| compound | symmetry | theory | result |
|---|---|---|---|
| Y2Co3 | Cmce | DFT (r2SCAN) | worst-axis ρ0λ 59.4 ×10⁻¹⁶ Ω m² |
| K3Sn(CO3)(PO4) | P21/m | DFT (r2SCAN) | energy above the convex hull 48 meV/atom; E_coh per atom 4.87 eV atom⁻¹; density ρ 3.03 g/cc; heat of formation with spin-orbit effects included -2.047 eV atom⁻¹ |
| CaAg2F8 | I422 | DFT (r2SCAN) | principal EFG component Vzz at the F site 20.8 ×10²¹ V/m²; ηQ(F) 0.07 |
| ZrNbPd14 | P4/mmm | DFT (r2SCAN) | CIE L* 83; a* coordinate in CIELAB color space -1; CIELAB b* 2; CIE 1976 a,b chroma 2 |